DFT results

r2SCAN (our DFT code, on a learned potential's structure, coarse mesh) predicts that a (11-24) grain boundary in Ru with C in hole 2 has a GB segregation energy E_seg per defect of -1.26 eV.
r2SCAN (our DFT code, on a learned potential's structure, mesh ang: 32) gives a Σ13(320) grain boundary in Ir with substitutional Cl at the loose site a GB segregation energy E_seg per defect of -3.33 eV.
r2SCAN (our DFT code, on a learned potential's structure, mesh ang: 31.5) predicts that the O-doped Cu Σ17(410) grain boundary (spacious substitutional site) has a GB segregation energy E_seg per defect of -0.98 eV.
r2SCAN (our DFT code, on a learned potential's structure, mesh ang: 32, relaxed ang: 6.5) predicts that a Σ13(320) grain boundary in Mo with its roomy atom taken out and its tight atom taken out has a GB segregation energy E_seg per defect of -1.82 eV and a specific grain-boundary energy of 3.113 J/m2.
LDA (VASP, on a learned potential's structure, spin orbit: True) gives a Σ19(331) boundary in iridium with phosphorus occupying interstitial position 1 a GB segregation energy E_seg per defect of -2.05 eV and a specific grain-boundary energy of -0.47 J/m2.
r2SCAN (our DFT code, on a learned potential's structure, mesh ang: 32) gives a (10-15) grain boundary in Ru with C in hole 3 and O for its tight atom a GB segregation energy E_seg per defect of -1.43 eV.
DFT (r2SCAN) gives a Σ11(332) grain boundary in W with F for its roomy atom and H for its tight atom a GB segregation energy E_seg per defect of -1.23 eV and an excess volume of 1.36 Å.
DFT (r2SCAN) gives a (10-15) Ru GB with S solute occupying the substitutional site with more free volume a GB segregation energy E_seg per defect of -1.32 eV, a specific grain-boundary energy of 1.25 J/m2, an excess volume of 0.691 Å and a specific resistance γR of 0.737 fΩ m².
DFT (r2SCAN) predicts that a Σ3(112) grain boundary in W with P at interstitial site 1 has a GB segregation energy E_seg per defect of -1.05 eV, an excess volume of 1.01 Å and a specific resistance γR of 1.301 fΩ m².
LDA (VASP, on a learned potential's structure, mesh ang: 32) gives a Σ19(331) boundary in iridium with silicon occupying interstitial position 1 a GB segregation energy E_seg per defect of -1.32 eV and a specific grain-boundary energy of 0.28 J/m2.
DFT (r2SCAN) predicts that a Σ9(114) grain boundary in Mo with O at interstitial site 1 and C at interstitial site 3 has a GB segregation energy E_seg per defect of -1.96 eV, a specific grain-boundary energy of -0.87 J/m2, an excess volume of 0.730 Å and a specific resistance γR of 1.163 fΩ m².
PET-MAD (a learned potential, grain ang: 18, relaxed ang: 12) predicts that a Σ3(110) twist grain boundary in Mo with S substituted at the loose site has a GB segregation energy E_seg per defect of -0.95 eV, a specific grain-boundary energy of -0.0800 J/m2 and an excess volume of 0.593 Å.
PET-MAD (a learned potential, grain ang: 18, relaxed ang: 12) predicts that a Σ17(334) grain boundary in Mo with C at interstitial site 1 has a GB segregation energy E_seg per defect of -1.51 eV and an excess volume of 0.273 Å.
DFT (r2SCAN) predicts that the Cu Σ19(331) grain boundary co-doped with O in interstitial position 1 and S on the tight Cu site has a GB segregation energy E_seg per defect of -0.65 eV and an excess volume of 1.76 Å.
r2SCAN (our DFT code, on a learned potential's structure, grain ang: 15, mesh ang: 32, relaxed ang: 11) predicts that a Σ9(114) grain boundary in W with O in hole 1, in a 2-fold cell has a GB segregation energy E_seg per defect of -2.53 eV and a specific grain-boundary energy of 1.73 J/m2.
PET-MAD (a learned potential) predicts that a Σ11(113) grain boundary in Mo with C in hole 1 and S in hole 3 and its roomy atom taken out has a GB segregation energy E_seg per defect of -0.8 eV and an excess volume of 1.01 Å.